Simulation summary

| formula | symmetry | system | method | remark | result |
|---|---|---|---|---|---|
| amorphous SiO2 with 4.1 × 10¹⁴ Si-CH3 groups/cm² | - | etch step (*O)3Si(CH3) + HCl(g) → (*O)2SiCl(CH3) + *OH (HCl breaking the Si-O back bond), Si center with bond distances of 1.61, 1.64 and 1.66 Å to O and 1.84 Å to C before reaction, 1.66 Å bond cleaved, 1.45 nm² simulation cell | r²SCAN+rVV10 | one patch of a glass that a learned potential made; one site of one small amorphous model | highest occupied level of the slab relative to the vacuum level before reaction -7.25 eV; E_LUMO (slab, before reaction, vs. vacuum) -1.11 eV; difference in outward supercell dipole between the transition state and the starting surface (TS minus surface) -0.30 e Å |
| amorphous InGaZnO4 of low density (4.75 g/cm³) | - | O atom (bonded to 2 In, 1 Ga and 1 Zn; 3.09 Å from the defect) at an O vacancy holding one H (charge +1; as H on metal; the missing O was bonded to 2 In and 1 Ga; nearest metals Ga at 1.8 Å, In at 2.3 Å, In at 2.7 Å, Zn at 3.2 Å and In at 3.5 Å) | DFT (r2SCAN) | such values missed their lab check; a learned potential made the glass | C_Q(¹⁷O) -2.13 MHz; asymmetry η_Q of the quadrupole coupling tensor 0.34 |
| vapor-phase ligand metathesis of AlF3 with SiCl4 giving AlClF2 and SiCl3F | - | - | transition-state theory with Eckart tunneling on CCSD(T)//ωB97X-D3(BJ) | not checked against measurements | log10 of the high-pressure-limit rate constant (cm³ molecule⁻¹ s⁻¹) at 100 °C -16.6; log10 of the high-pressure-limit rate constant (cm³ molecule⁻¹ s⁻¹) at 200 °C -16.1; log10 of the high-pressure-limit rate constant (cm³ molecule⁻¹ s⁻¹) at 300 °C -15.7; log10 of the high-pressure-limit rate constant (cm³ molecule⁻¹ s⁻¹) at 400 °C -15.4 |
| Al5 W1 | P6322, No. 182 | at stoichiometry | PBEsol + transition-state theory with r²SCAN vibrations | the same calculation in r2SCAN missed its lab check on diffusion in compounds; a lower path may exist | local Arrhenius slope −k_B ∂ln D/∂(1/T) at 300 °C for net-transport, non-tracer D of Al along c 2.18 eV; log₁₀ of the c-axis Al diffusivity for net mass transport (not the tracer diffusivity) in cm²/s at 100 °C -30.6; log₁₀ of the c-axis Al diffusivity for net mass transport (not the tracer diffusivity) in cm²/s at 300 °C -20.3; log₁₀ of the c-axis Al diffusivity for net mass transport (not the tracer diffusivity) in cm²/s at 400 °C -17.5 |
| one excess In atom in amorphous Si-rich silicon nitride (SiN) hydrogenated to 13 at.% H | - | charge state 0, averaged over the lowest-energy site in each cell | DD-PBE0 on r²SCAN geometries | not checked against measurements; the glass is a bond-switching model; charge or spin leaves the guest in some cells | solution energy relative to a free In atom -0.38 eV |
| amorphous Ta2O5 with 4.7 OH per nm² | - | reaction O-H* + MoO2Cl2 → O-MoOCl2(OH)* at a full inhibitor layer of bis(dimethylamino)dimethylsilane (bound by SiMe2(NMe2)2 + H* → SiC4H12N* + C2H7N; 3.1 per nm²), less one molecule per cell,, 1.27 nm² cell, gas at 10 Pa | transition-state theory on r²SCAN+rVV10 | not checked against measurements; one patch of a glass that a learned potential made; other bonds change too; the slab has a lower form; with estimated vibrations | log10 of the first-order pre-exponential factor for reaction of the adsorbed species in s⁻¹ at 400 °C 10.8; log10 of the first-order rate constant for reaction of the adsorbed species, in s⁻¹, at 400 °C 8.0 |
| amorphous indium gallium zinc oxide with an atomic ratio of In:Ga:Zn = 3:1:1 | - | O atom (bonded to 4 In; 3.05 Å from the defect) at an O vacancy holding one H (charge +1; as H on metal; the missing O was bonded to 3 In; nearest metals In at 2.0 Å, In at 2.1 Å, In at 2.2 Å, In at 3.2 Å and Ga at 3.6 Å) | HSE06 on r²SCAN geometries | such values missed their lab check; a learned potential made the glass | C_Q(¹⁷O) 1.60 MHz |
| CF2 + O channel of gas-phase COF2 dissociation | - | - | ωB97M-V//ωB97X-D3(BJ) | not checked against measurements | dissociation energy at 0 K 6.74 eV |
| wurtzite Ga0.75Sc0.25N with 16.7% Lu on the cation sublattice | - | zero stress, one Ga28Sc12Lu8N48 special quasirandom structure (SQS) | DFT-LDA | not checked against measurements | κ_⊥ (static, perpendicular to c, fixed strain) 11.17; static relative permittivity ε_r along c at constant strain 15.13 |
| the reaction AlH(CH3)2* + RuCl4* → AlH(CH3)2Cl* + RuCl3* on Al-terminated RuAl(100) | - | - | optB88-vdW//rev-vdW-DF2 | this method puts whole depositions too far uphill; a bond is so stretched that an adsorbate may be little more than its pieces | ΔE of reaction with adsorbates at infinite separation -0.26 eV |
| In in place of one Ru atom 2.1 Å below the Ru(0001) surface | - | - | rev-vdW-DF2 | - | z(In) − z(top atoms of clean surface) -2.04 angstrom; displacement Δr of In from its nominal lattice site 0.01 angstrom; shortest In–Ru distance 2.69 angstrom; Bader effective charge of In 0.56 e; greatest distance moved by a host atom 0.12 angstrom |
| perovskite-phase SrHfO3 with Mg occupying 1 of the Sr sites in 8 formula units | - | stress-free, space group Pm, pseudocubic axes a ≤ b ≤ c, single domain at 0 K and fixed strain | DFT (PBEsol) | the same calculation in r2SCAN+rVV10 missed its lab check | smallest principal component of the static permittivity tensor 24.3; intermediate principal static dielectric constant 27.4; static dielectric constant κ along the highest-permittivity principal axis 29.8 |
| bare MgO(100) | - | surface Mg atom (bonded to 5 O, and to Cl of the adsorbate; 0.1 Å above the adsorbate-free surface's top heavy atom; one of 4 alike) beside intact adsorbed TiCl4, coverage 0.71 per nm² | PBEsol ΔSCF on r²SCAN+rVV10 geometries | its lab check passed, but had no case like this; its calibration, in a metal, may not carry over; a bond of the surface opens | Mg 2p3/2 BE (vs. E_vac of the adsorbate-free surface, one-point calibration to experiment) 53.86 eV |
| gas-phase ligand exchange Ta((CH3)3CN)(N(CH3)2)3 + AlH3 → TaH((CH3)3CN)(N(CH3)2)2 + AlH2(N(CH3)2) | - | - | ωB97X-D3(BJ) | - | entropy change at 298 K and 1 bar from the separated reactants to the singlet activated complex of step 2 of 2 -179.9 J/(mol K); zero-point energy contribution to the transition-state enthalpy relative to the separated reactants (singlet pathway, step 2 of 2) 15.8 kJ/mol |
| germanium | Fd-3m, No. 227 | undissociated screw dislocation, b = 1/2⟨110⟩, ξ ∥ ⟨110⟩, most favourable core geometry identified, periodic array of dipoles with cores spaced 20 Å | DFT (r2SCAN) | not checked against measurements | coefficient of ln(R/r_c) in the elastic energy per unit length 0.419 eV/Å; excess volume per unit length of dislocation line 3.6 Å³/Å |
| TiAl3 | I4/mmm | Sn on Ti's site | PBEsol on r²SCAN geometries | not checked against measurements | defect formation energy of dissolved Sn, chemical potentials fixed by bulk Sn and bulk Ti 3.04 eV |